Crystal	System	Functional	Remark	Result
single B atom inserted into amorphous Ti₃₇Al₂₇C₃₆	in one cell, at the highest saddle of the easiest endless path, with nearby atoms Al 2.15, Ti 2.21, Al 2.28, Ti 2.29 Å away, without zero-point energy	RPBE on rescaled r²SCAN geometries	not checked against measurements; for H in metallic glasses such barriers are mostly above the measured ones; a learned potential made the glass	permeation activation energy per atom, from α-rhombohedral B 1.19 eV; energy barrier to diffusion E_diff 2.06 eV
α-aluminium oxide	Hf_Al-Mg_Al associate, charge +1, spin 1/2, about C1 symmetry, nucleus: O with 3 Al at 1.84 to 2.02 Å and 1 Mg at 2.36 Å, with the most spin	PBEsol on HSE06 geometries	-	isotropic part of the ¹⁷O hyperfine tensor -25.9 MHz; anisotropic ¹⁷O hyperfine coupling constant b (A∥ = a + 2b) -67.4 MHz; quadrupolar coupling constant χ of oxygen-17 -6.43 MHz; Voronoi atomic spin population ρ 0.434 electrons